Compound, Functional, Remark, "Surface binding energy of the adsorbate, Eb (negative if bound) [eV]", "ΔE_form (ref. Al(s), CH₄(g), HF(g), H₂(g)) [eV]"
Al(CH₃CH(CH₂)CH₃)2F/CoAl(110) (Al/Co termination), rev-vdW-DF2, "this method missed its lab check; some starts fell apart, so it may be short-lived", -1.99, 1.80